According to GGA-PBEsol, ScRh6C2S2 (No. 6) (+2% biaxial strain in the (100) plane) has an average volume per atom of 13.1 Å3/atom. At the PET-OMAD-S (machine-learned potential) level, SnCd2Se3 (tin cadmium selenide) (No. 139) (+1.2% biaxial strain in the (100) plane) shows an average volume per atom of 23.8 Å3/atom. At the PBE+D3(BJ) level, SnZrGe2S8 (No. 25) shows an average volume per atom of 21.3 Å3/atom. At the GGA-PBEsol level, the Fe-Co-Ni compound Fe4Co5Ni (No. 123) (-3% uniaxial strain along [100]) shows an average volume per atom of 10.8 Å3/atom.